DFT results

We ran rev-vdW-DF2 on SiBrN(CH₃)₂ adsorbate on the silicon-terminated (112) face of tetragonal-phase MoSi₂ and found that its shortest bond from adsorbate N to surface Si is 1.98 Å, its shortest bond from adsorbate Si to surface Si is 2.30 Å, its shortest bond from adsorbate Si to surface Mo is 2.44 Å, its longest C-N bond length within the adsorbate is 1.49 Å, its N-Si bond length within the adsorbate is 1.88 Å and its Si-Br bond length within the adsorbate is 2.27 Å.
When the SiIN(C(CH₃)(NCH₃))(CH₃) fragment on the NiSi₂(111) surface terminated by Si is calculated with rev-vdW-DF2, the shortest bond from adsorbate N to surface Si is 1.90 Å, the shortest bond from adsorbate Si to surface Ni is 2.24 Å, the shortest bond from adsorbate Si to surface Si is 2.28 Å, the longest C-N bond length within the adsorbate is 1.47 Å, the C-C bond length within the adsorbate is 1.50 Å and the N-Si bond length within the adsorbate is 1.82 Å.
When SiH₂N(C(CH₃)(NCH(CH₃)₂))(CH(CH₃)₂) adsorbed on a CoSi₂(111) slab terminated by Si atoms is calculated with rev-vdW-DF2, the shortest bond from adsorbate N to surface Si is 1.93 Å, the shortest bond from adsorbate Si to surface Co is 2.27 Å, the shortest bond from adsorbate Si to surface Si is 2.70 Å, the longest C-C bond length within the adsorbate is 1.54 Å, the longest C-N bond length within the adsorbate is 1.49 Å and the N-Si bond length within the adsorbate is 1.84 Å.
When atomic N adsorbed on amorphous Si3N4 with 4.3 NH2 and 4.3 NH per nm² (adsorbate surface density 0.86 × 10¹⁸ m⁻²) is calculated with r2SCAN+rVV10 (remark: one small patch, and a learned potential made the glass; the surface is metastable, as it has a lower form; a bond of the surface opens), the shortest bond from adsorbate N to surface Si is 1.76 Å and the shortest bond from adsorbate N to surface N is 1.35 Å.
We ran r2SCAN+rVV10 on pyridine adsorbed on bare Si(100), with buckled dimers (p(2×2)) (molecularly adsorbed at 0.85 per nm²) and found that its shortest bond from adsorbate N to surface Si is 1.89 Å, its largest change in C-N bond length on adsorption is 0.018 Å and its largest change in C-C bond length on adsorption is -0.010 Å.
We ran rev-vdW-DF2 on the SiClOCH(CH₂N(CH₃)₂)(CH₃) adsorbate on Ni–Si-terminated NiSi(111) and found that its shortest bond from adsorbate N to surface Si is 2.07 Å, its shortest bond from adsorbate Si to surface Si is 2.40 Å, its longest C-C bond length within the adsorbate is 1.54 Å, its longest C-N bond length within the adsorbate is 1.51 Å, its C-O bond length within the adsorbate is 1.43 Å and its O-Si bond length within the adsorbate is 1.66 Å.
When NH* on mixed Ru/Si-terminated RuSi(110) (CsCl structure) is calculated with rev-vdW-DF2, the shortest bond from adsorbate N to surface Si is 1.74 Å, the shortest bond from adsorbate N to surface Ru is 2.12 Å and the N-H bond length within the adsorbate is 1.02 Å.
When SiBr₂N(CH₃)₂(ads) on NbSi₂(10-12) with Si termination is calculated with rev-vdW-DF2 (remark: some starts fell apart, so it may be short-lived), the shortest bond from adsorbate N to surface Si is 1.94 Å, the shortest bond from adsorbate Si to surface Nb is 2.61 Å, the shortest bond from adsorbate Si to surface Si is 2.67 Å, the C-N bond length within the adsorbate is 1.49 Å, the N-Si bond length within the adsorbate is 1.95 Å and the longest Si-Br bond length within the adsorbate is 2.29 Å.